First-principles data

R-3m CaCN2(01-12) on P42/mnm ZnF2(110) by r2SCAN+rVV10 with HSE06 band edges -> valence band offset Ev(CaCN2) − Ev(ZnF2) 4.20 eV, conduction band offset Ec(CaCN2) − Ec(ZnF2) 2.90 eV